PdAg₄Zn₁₅ in P4/mmm, #123 by r2SCAN meta-GGA → absorption of a small sphere in water (400 to 700 nm) 11 μm²/μm³, absorption of a small sphere in water (700 to 1350 nm) 2.3 μm²/μm³
NaMnO4 in P21/c by r2SCAN meta-GGA → elastic constant (C44) 12.4 GPa, elastic constant (C55) 12.4 GPa, elastic constant (C66) 15.7 GPa, elastic constant (C15) -5.7 GPa, elastic constant (C25) -4.4 GPa, elastic constant (C35) 2.9 GPa
La₂PtSi in P2₁/m, #11 by r2SCAN meta-GGA → states at Fermi level with spin-orbit coupling 0.50 per eV per atom, cohesive energy with spin-orbit coupling 5.37 eV/atom
Rb₂Pd₄U₆Se₁₇ in P4/mnc, #128 by r2SCAN+rVV10 → mean Bader basin volume (Rb) 27.1 Å³, mean Bader basin volume (Pd) 20.0 Å³, mean Bader basin volume (U) 19.8 Å³, mean Bader basin volume (Se) 29.5 Å³
CaRhAsF in P4/nmm, #129 by r2SCAN meta-GGA → mean Bader charge (Ca) 1.59 e, mean Bader charge (Rh) -0.32 e, mean Bader charge (As) -0.40 e, mean Bader charge (F) -0.87 e
Y2ZnIn3 in P63/mmc by r2SCAN meta-GGA → nearest neighbours (Zn–In) 2.74 Å, nearest neighbours (In–In) 2.81 Å, nearest neighbours (Y–In) 3.17 Å
SrSnS₂ in Pmn2₁, #31 by r2SCAN+rVV10 → electrons per atom (filled shells, Sn 5s) 1.9, band centre from the valence band top (filled shells, Sn 5s) -5.83 eV, electrons per atom (filled shells, Sn 5p) 1.7, electrons per atom (filled shells, S 3p) 5.0, band centre from the valence band top (filled shells, S 3p) -3.01 eV
NpTiS3 in Pnma by r2SCAN meta-GGA → mean Bader basin volume (Np) 19.7 Å³, mean Bader basin volume (Ti) 9.4 Å³, mean Bader basin volume (S) 22.5 Å³
Y₅Al₃ in I4/mcm, #140 by r2SCAN meta-GGA → reflectance (450 nm) 48 %, reflectance (550 nm) 51 %, reflectance (633 nm) 54 %, reflectance (650 nm) 54 %
NaCr3V2Se8 in C2/m by r2SCAN meta-GGA → field gradient Vzz (Na) -0.55 ×10²¹ V/m², field gradient's asymmetry (Na) 0.58, quadrupole coupling size (Na) 1.39 MHz, highest NQR line (Na) 0.731 MHz, field gradient Vzz (V) 1.74 ×10²¹ V/m², field gradient's asymmetry (V) 0.74
La₂PdInO₆ in P2₁/c, #14 by r2SCAN shifted to the HSE06 gap → theoretical onset above band gap 0.19 eV, onset of direct absorption at 10 per μm 2.21 eV, direct absorption at 589 nm 3.3 per μm, efficiency of an ideal solar cell 0.5 μm thick by direct absorption 20.6 %
Zr₃CoGa₃ in C2/m, #12 by r2SCAN meta-GGA → states at the Fermi level 0.52 per eV per atom